AlGaCu (I4mm) by hybrid DFT (HSE06) (remark: doubtful: it includes the strain energy of another functional's geometry) → ΔE relative to F-43m 106.5 meV atom⁻¹
SnPdZr (P6_3/mmc) by hybrid DFT (HSE06) (remark: doubtful: it includes the strain energy of another functional's geometry) → ΔE relative to F-43m 144.3 meV atom⁻¹
InAuZr (P6_3/mmc) by optB88-vdW (remark: doubtful: it includes the strain energy of another functional's geometry) → ΔE relative to F-43m 52.64 meV atom⁻¹
ZrNiCuAl (P-6m2) by HSEsol (remark: doubtful: it includes the strain energy of another functional's geometry) → ΔE relative to F-43m 28.86 meV atom⁻¹